DFT results

an unsupported (100) nanosheet comprising 6 cationic layers of orthorhombic Pca21-HfO2 (top and bottom surfaces each losing 2 O per 25 Å² cell and gaining 2 F per O lost, polar direction c) was studied in one-shot HSE06 on r2SCAN+rVV10 orbitals and geometries (remark: not checked against measurements; the k-mesh can miss a band edge), where its bulk-referenced electron affinity (average of the two surfaces) equals 3.98 eV.
a free-standing (112) film of 8 cation layers cut from tetragonal (P42/nmc) ZrO2 (indexed on a 3.6 × 3.6 × 5.2 Å cell, with 3 × (O replaced by 2 F) on each face per 37 Å² cell) was studied in one-shot HSE06 on r2SCAN+rVV10 orbitals and geometries (remark: not checked against measurements; it may have no barrier to the lower form; only metastable; the k-mesh can miss a band edge), where its bulk-referenced electron affinity (average of the two surfaces) equals 4.76 eV.